Calculations on Br2Cu2S (Pmmm, no. 47) with rev-vdW-DF2 yield an a-axis lattice constant of 3.668 Å, a b lattice parameter of 3.723 Å, a length of lattice vector c of 9.173 Å, a ρ of 4.228 g cm⁻³ and a mean NN distance of 2.306 Å.

With LAK, we obtain for Fe4Co2PtNi (Amm2) (remark: doubtful: it includes the strain energy of another functional's geometry) a heat of formation of -0.11 eV/atom.